Formula, Case, Functional, d_N–Al (2 nearest Al) [Å], N–Al stretching force constant for the 2 nearest Al neighbors [eV/Å²], Interatomic distance r(N–Al) to the 3rd through 4th closest Al atoms [Å], N–Al stretching force constant for the 3rd to 4th nearest Al atoms [eV/Å²]
α-Al2O3, "N dopant on an O site, charge-neutral, 1 unpaired spin", HSE06, 1.89, 9.6, 2.02, 1.9